DFT results

Crystal	Symmetry	Method	Calculated E_gap [eV]
Te7SCl2	P1	HSE06	1.46
ordered GeTe0.25Se0.75	P3m1	HSE06	0.20